Computed values

According to rev-vdW-DF2, the reaction Ru(chd)(CO)3* + O* → Ru(cyclo[CH2CHCHCHCHCH])(CO)3* + OH* on Ru(0001) precovered with 5.0 O per nm² (1.59 nm² cell, chd: 1,3-cyclohexadiene) (remark: this method missed its lab check on clean surfaces' barriers; the clean surface's cell may differ in width) has a transition-state energy relative to that on the clean surface, both referenced to the gas phase of 0.97 eV. According to RPBE//rev-vdW-DF2, the reaction Rh(acac)3* → Rh(CH3C(O)CHC(CH2)O)(acac)2* + H* on Rh(111) precovered with 5.1 O per nm² (1.57 nm² cell, acac: acetylacetonate) has a transition-state energy relative to that on the clean surface, both referenced to the gas phase of 1.30 eV. According to optB88-vdW//rev-vdW-DF2, NH$_3$* → NH$_2$* + H* on EtCp-precovered Ir(111) (1.2 EtCp/nm²) (1.61 nm² of surface per periodic cell) (remark: the same calculation in rev-vdW-DF2 missed its lab check on clean surfaces' barriers; the clean surface's cell may differ in width) has a transition-state energy relative to that on the clean surface, both referenced to the gas phase of 0.14 eV. At the optB88-vdW//rev-vdW-DF2 level, the reaction N2H4* → 2 NH2* on Mo(110) precovered with 1.1 PhEt per nm² (1.75 nm² cell, PhEt: ethylbenzene) (remark: the same calculation in rev-vdW-DF2 missed its lab check on clean surfaces' barriers; the clean surface's cell may differ in width) shows a transition-state energy relative to that on the clean surface, both referenced to the gas phase of 0.20 eV. At the optB88-vdW//rev-vdW-DF2 level, the reaction Cu(dmap)2* → Cu(CH3N(CH3)CH2C(CH3)O)(dmap)* + H* on Al-terminated θ-CuAl2(001) precovered with 21.9 Cu per nm² (1.83 nm² cell, dmap: 1-dimethylamino-2-propoxide) (remark: the same calculation in rev-vdW-DF2 missed its lab check on clean surfaces' barriers; the layer has a lower arrangement that the search missed; the barrier may be far too high, as the path may not begin at the reactant's lowest pose; the surface itself rearranges; the layer rearranges into a lower form than its reference; the layer is metastable; it binds differently on the clean surface) shows a transition-state energy relative to that on the clean surface, both referenced to the gas phase of 0.62 eV.